compound; space group; system; method; remark; result
alpha-quartz silicon dioxide; P3_221; H_{i}-F_{O}, charge -1, spin 1/2, about C1 symmetry, nucleus: Si with 3 O at 1.64 to 1.66 Å, 1 H at 1.82 Å and 1 Si at 2.58 Å, with the most spin; DD-PBE0 on HSE06 geometries; "this charge is never the stable one; the isotropic part lacks core polarization"; "Si-29 contact hyperfine constant -792 MHz; ²⁹Si dipolar hyperfine coupling T (A∥ = a_iso + 2T) -39.2 MHz"
gas-phase dissociative electron attachment e⁻ + Si(O)MeCl → SiOCl⁻ + CH3; -; -; r2SCAN-D4//ωB97X-D3(BJ); not checked against measurements; minimum energy thermochemically required for the reaction at 0 K 0.46 eV
the reaction MoCp(CO)2(NO)* + O* → Mo(CO)2(NO)* + cyclo[CH(O)CHCHCHCH]* on Mo(321); -; -; rev-vdW-DF2; this method puts whole depositions too far uphill; ΔE_rxn (species adsorbed separately) 1.11 eV
interstitial C near the interface of SiO2 with the polar 4H-SiC faces, (0001) and (000-1); -; 4.2 Å into the 4H-SiC from interface 1, the Si face, (0001), of 4H-SiC against SiO2, bonded to 1 C + 2 Si at charge +2, bonded to 1 C + 3 Si at charge -2, Fermi level at the VBM of 4H-SiC, against graphite; HISS; "one site in one model; not checked against measurements"; E_f (q = +2) 3.41 eV
YCuAs2; P4/nmm; r2SCAN structure; PBEsol; -; mean Fermi velocity v_F 11.0 ×10⁵ m/s
substitutional C at a lattice site 2.3 Å below the stepped Ru(10-15) surface; -; C displaced from the lattice site after relaxation; rev-vdW-DF2; this method missed its lab check on pure metals; "substitution energy E_subst with CH4 gas minus 2 H2 as the C source and solid Ru as the Ru sink 2.98 eV; energy change on moving the impurity to this site from an equivalent site 3.9 Å below the surface -1.30 eV"
gaseous CuCp(CO)⁻; -; doublet, anion of: carbonyl(cyclopentadienyl)copper; ωB97X-D3(BJ); the ion is at best metastable; "shortest centre–ligand Cu–C bond distance 1.890 Å; longest Cu(center)–C(ligand) distance 2.852 Å; carbon–copper–cyclopentadienyl angle 149 deg"
amorphous 5:1:3 indium-gallium-zinc oxide; -; random O atom, defectless; r2SCAN with half a core hole; "such values missed their lab check; a learned potential made the glass"; "normalized first moment of the O K-edge XAS over 528–548 eV (1 eV broadening, energy axis aligned to the experimental ZnO peak, highest of 32 sites) 539.29 eV; 1-sigma spread of the intensity-weighted mean energy of the O K-edge absorption over 32 sites 0.29 eV; O K-edge XAS centroid (528–548 eV, 1 eV broadening, calibrated to the measured ZnO peak), averaged over the 3 sites bonded to 2 In and 1 Ga 538.76 eV; intensity-weighted mean energy of O K-edge absorption in the 528–548 eV range, averaged over the 3 sites where the absorber bonds to 2 In, 1 Ga and 1 Zn, with spectra broadened by 1 eV and calibrated to the measured peak of ZnO 538.65 eV; O K-edge XAS centroid (528–548 eV, 1 eV broadening, calibrated to the measured ZnO peak), averaged over the 3 sites bonded to 2 In and 1 Zn 538.40 eV; O K-edge XAS centroid (528–548 eV, 1 eV broadening, calibrated to the measured ZnO peak), averaged over the 7 sites bonded to 2 In and 2 Zn 538.63 eV"
C54 TiSi2(001) under a thin melt-quenched Al2O3 layer; -; layer of 51 atoms per nm², mean of 2 samples, 157 Å² surface cell, with a the shortest axis and c the longest; r2SCAN + Boltzmann transport; "this method missed its lab check on pure metals; a learned potential made the layer; the bare face reconstructs in this cell"; "complement of the specularity parameter, 1 - p (0 for specular scattering) 0.548; one surface's contribution to (ρ − ρ_0)d in a thick film, averaged over all current directions 9.00 μΩ cm nm; (ρ − ρ_bulk)·d per surface of a thick film, current parallel to [100] 9.07 μΩ cm nm; (ρ − ρ_bulk)·d per surface of a thick film, current parallel to [010] 8.92 μΩ cm nm"
two-atom system of uncharged Xe and Ta in free space; -; state: lowest found, energy reference: free atoms; scalar-relativistic MP2; "not checked against measurements; lacks spin-orbit coupling, which matters here"; "V(r = 1.2 Å) 138.4 eV; V(r = 1.3 Å) 94.56 eV; V(r = 1.4 Å) 64.97 eV; V(r = 1.5 Å) 44.51 eV; V(r = 1.6 Å) 30.44 eV; V(r = 1.8 Å) 14.26 eV"
gas-phase dissociative ionization e⁻ + borazine → H5B3N3⁺ (SMILES [B]1NBNBN1) + H + 2 e⁻; -; -; PBE0-D3(BJ)//ωB97X-D3(BJ); not checked against measurements; minimum energy thermochemically required for the reaction at 0 K 11.20 eV
amorphous In2O3; -; "O atom (bonded to 4 In; 3.09 Å from the defect) at an O vacancy holding one H (charge +1; as H on metal; the missing O was bonded to 4 In; nearest metals In at 1.9 Å, In at 2.2 Å, In at 2.3 Å, In at 2.5 Å and In at 3.7 Å)"; r2SCAN; "such values missed their lab check; a learned potential made the glass"; "¹⁷O quadrupole coupling C_Q (eQV_zz/h) -2.38 MHz; electric field gradient asymmetry parameter 0.35"
bare NiO(100); -; reaction Ni(OCH3)* + CH3OH(g) → Ni(OCH3)2* + H* (on O) at a top Ni atom (originally bonded to 5 O), 1.38 nm² cell; RPBE//r2SCAN+rVV10; "not checked against measurements; another spin state is close in energy"; reaction energy of the ligand's uptake -0.37 eV
gaseous IrMe3; -; name: trimethyliridium; PBE0-D3(BJ)//ωB97X-D3(BJ); not checked against measurements; "vertical ionisation energy (VIE) 7.45 eV; adiabatic ionization energy (AIE) 7.41 eV; adiabatic electron affinity EA_ad 0.43 eV; anion VDE 1.59 eV"
rhodium aluminide (RhAl); Pm-3m; (112)[-1-11] shear loading, all other σ_ij = 0; r2SCAN; -; "separation of the neighboring rhodium atoms pulled apart most when sheared to 17.5% strain 3.297 Å; separation of the neighboring rhodium atoms pulled apart most when sheared to 21% strain 3.361 Å; separation of the neighboring rhodium atoms pulled apart most when sheared to 24.5% strain 3.423 Å; separation of the neighboring rhodium atoms pulled apart most when sheared to 28% strain 3.483 Å; separation of the neighboring rhodium atoms pulled apart most when sheared to 31.5% strain 3.539 Å; separation of the neighboring rhodium atoms pulled apart most when sheared to 35% strain 3.592 Å"
the gas-phase reaction GaH2F → GaH + HF; -; -; r2SCAN-D4//PBE0-D3(BJ); not checked against measurements; ΔH‡ (298 K), one step 216.6 kJ/mol
bare (10-10) facet of hexagonal wurtzite ZnO; -; "C atom (in C3H9Si; bonded to 3 H and Si; one of 3 alike) of the adsorbed product of the step SiMe3(NMe2) → SiMe3* + NMe2*, surface coverage 0.75 nm⁻²"; r2SCAN+rVV10; the product may have lower forms; "shortest C-H bond distance 1.09 Å; C-H bond length (max) 1.10 Å; C–Si bond length 1.88 Å; vertical offset Δz from the highest non-H atom of the pre-adsorption surface 2.3 Å"
gas-phase reaction CoCp(vtms)(CO) → CoCp(vtms) + CO; -; vtms: vinyltrimethylsilane; ωB97M(2)//PBE0-D3(BJ); "this method missed its lab check; the functionals disagree widely; far from the other functionals"; bond dissociation enthalpy at 298 K 281.8 kJ/mol
amorphous HfO2 with 6.7 OH/nm²; -; "tetrakis(dimethylamido)hafnium adsorbed on a full inhibitor layer of chlorotrimethylsilane (bound by SiMe3Cl + H* → SiC3H9* + HCl; 2.5 per nm²), A = 1.19 nm² per cell"; transition-state theory on ωB97M-V//r2SCAN+rVV10; "not checked against measurements; one patch of a glass that a learned potential made; with estimated vibrations"; "E_a(molecular desorption, 250 °C) in the Arrhenius rate law 0.95 eV; common logarithm of k_des in s⁻¹ for the molecularly adsorbed species leaving intact at 150 °C 7.7; common logarithm of k_des in s⁻¹ for the molecularly adsorbed species leaving intact at 250 °C 9.9; common logarithm of k_des in s⁻¹ for the molecularly adsorbed species leaving intact at 350 °C 11.4"
the aqueous cleavage of the Si-Si bond of SiH2(OH)-SiH(SiH3)2 (a cluster model of silicon) by F⁻; -; 3 further explicit waters, etchant at 1 mol/L, associative path; ωB97M-V/SMD//B3LYP-D4; this method missed its lab check; ΔE_elec of the product complex vs. separated reactants -123.3 kJ/mol
amorphous 2:3:1 indium-gallium-zinc oxide; -; "O atom (bonded to 1 In, 1 Ga and 2 Zn; 3.18 Å from the defect) at an O vacancy (charge 0; the missing O was bonded to 1 In, 1 Ga and 1 Zn; nearest metals Ga at 1.4 Å, Zn at 2.0 Å, In at 2.0 Å, In at 3.3 Å and Zn at 3.4 Å)"; LAK on r2SCAN geometries; "such values missed their lab check; a learned potential made the glass"; ¹⁷O quadrupole coupling C_Q (eQV_zz/h) -2.61 MHz
gaseous Ni(OAc)2⁺; -; doublet, cation of: bis(acetato)nickel; ωB97X-D3(BJ); -; "distance between the central Ni atom and a coordinating O atom 1.853 Å; smallest O–Ni–O bond angle 70 deg; maximum O–Ni–O valence angle 180 deg"
hydroxylated monoclinic ZrO2(-111), with 4.5 bridging OH per nm², carrying the product of O-H* + Ru(tmm)(CO)3 → O-Ru(CO)3(tmm·H)*; -; reaction Ru(CO)3(tmm·H)* + H2 → RuH(CO)3* + tmm·H2, at a gas pressure of 10 Pa, in a 1.33 nm² simulation cell; transition-state theory on r2SCAN+rVV10; "not checked against measurements; with estimated vibrations"; "log10 of net reaction events per site per second at 150 °C, disregarding competing reactions -10.3; log10 of net reaction events per site per second at 250 °C, disregarding competing reactions -7.9; log10 of net reaction events per site per second at 350 °C, disregarding competing reactions -6.2; log10 of net reaction events per site per second at 450 °C, disregarding competing reactions -5.0"
reaction Ni(acac)2* → Ni(acac)* + acac* on Al/Ni-terminated NiAl(110) precovered with 2.4 CH3 per nm²; -; 1.64 nm² cell, acac: acetylacetonate; RPBE//rev-vdW-DF2; "only an estimate, as no saddle converged; the reactant is unbound in this method, so this means little"; forward activation barrier from the adsorbed reactant 1.02 eV
the aqueous oxidation of the Si-Si bond of SiH2(OH)-SiH2PH2 (a cluster model of phosphorus-doped silicon) by H2O2; -; 3 further explicit waters, etchant at 1 mol/L, multistep oxidation; DLPNO-CCSD(T)/CBS//B3LYP-D4 plus ωB97M-V/SMD solvation; "this method missed its lab check; in ωB97M-V/SMD it lies below a neighboring minimum, so is no barrier from that side"; Gibbs energy of activation for TS1 measured from the separated reactants (Si-O formation and H transfer, 25 °C) 85.5 kJ/mol
gaseous CF2ICF2I; -; name: tetrafluoro-1,2-diiodoethane; PBE0-D3(BJ)//ωB97X-D3(BJ); -; vertical ionisation energy (VIE) 9.62 eV
wurtzite Al0.75Sc0.25N with 2.08% Lu on the cation sublattice; -; stress-free, Al35Sc12LuN48 SQS supercell, one configuration; PBEsol; the same calculation in r2SCAN+rVV10 missed its lab check; "ε_∞,⊥ 5.27; high-frequency relative permittivity ε_∞ along c 5.53"
fluorite-type cobalt disilicide; -; S_{Co} defect; RPBE; not checked against measurements; "relaxation volume ΔV_rel 9.6 Å³; formation energy sensitivity to equibiaxial tensile strain in the (001) plane, ∂E_form/∂ε -77 meV/%; dE_f/dε (uniaxial stress ∥ [100], tensile ε > 0) -24 meV/%"
gas-phase electron-impact dissociative ionization e + Os(OH)4 → Os(OH)3⁺ + OH + 2e; -; -; PBE0-D3(BJ)//ωB97X-D3(BJ); "not checked against measurements; a ground state's spin is unsure"; minimum energy thermochemically required for the reaction at 0 K 10.86 eV
dissociation of Te(SiH3)2⁺ into Te(SiH3) and SiH3⁺ in the gas phase; -; -; ωB97M-V//ωB97X-D3(BJ); not checked against measurements; dissociation energy (T = 0 K) 2.47 eV
gas-phase reaction GeCl4(py) → GeCl4 + pyridine; -; py: pyridine; ωB97M(2)//PBE0-D3(BJ); not checked against measurements; bond dissociation enthalpy at 298 K 13.8 kJ/mol
gas-phase MoOCl4 + Zn(C2H5)2 ligand-exchange product complex before dissociation into MoO(C2H5)Cl3 and Zn(C2H5)Cl; -; multiplicity: singlet; ωB97X-D3(BJ) (ωB97X-V for some structures); -; S − S(separated reactants) at 298 K and 1 bar -174.4 J/(mol K)